crystal	symmetry	case	theory	formation energy [eV per atom]
LaPtGe	Pnma, No. 62	no spin	r2SCAN	-1.14